First-principles data

When ordered W0.5Mo0.5 (P21/m) is calculated with TPSS (remark: doubtful: it includes the strain energy of another functional's geometry), the relative total energy (Cmmm phase taken as zero) is 0.55 meV atom⁻¹.